DFT results

## Mn-Ni-Zn compound MnNiZn6 (space group I4/mmm)
PBEsol+DMFT results
calculated band gap: 0.00 eV

## Y-Ru-Zn-Cd compound Y6Ru4ZnCd (space group P4/mmm), P = 3 GPa
r2SCAN results
density of electronic states g(E) within roughly 0.4 eV on either side of the Fermi level: 0.586 states/eV per atom